monoclinic P21/c HfO2 co-doped with Y (3.12%) and Ta (3.12%) on the cation sublattice, zero pressure, one Hf30YTaO64 SQS
functional: HSE06 on r²SCAN+rVV10 geometries
remark: not checked against measurements
energy referenced to the polar Pca21 structure: -65.6 meV per formula unit

germanium-doped tetragonal Hf0.5Zr0.5O2 (P42/nmc) with 3.12% of cation sites taken by Ge and 1.56% of O sites empty without charge compensation, zero pressure, one Zr16Hf15GeO63 SQS
functional: r²SCAN+rVV10
remark: this method missed its lab check; the tetragonal cell is distorted, and is tetragonal only on average
energy referenced to the polar Pca21 structure: 26.4 meV per formula unit

Hf0.5Zr0.5O2:Gd,Ce (P21/c monoclinic), Gd on 12.5% and Ce on 6.25% of cation sites, compensating vacancies on 3.12% of O sites, zero pressure, one Hf13Zr13Gd4Ce2O62 SQS
functional: r²SCAN+rVV10
remark: not checked against measurements; the polar phase is strongly distorted; a more distorted form of the stress-free polar phase is lower
energy referenced to the polar Pca21 structure: 10.3 meV per formula unit

HfO2 + 3.12 at.% Ba (cation basis), orthorhombic Pbca, antipolar, with 1.56% of O sites empty to balance the dopant charge, zero pressure, one Hf31BaO63 SQS
functional: r2SCAN
remark: not checked against measurements
energy referenced to the polar Pca21 structure: -17.4 meV per formula unit